DFT results

With r2SCAN+rVV10, we obtain for RhBiBa$_{2}$N$_{2}$ [P4/mmm] a magnetization M of 0.00 μ_B/atom.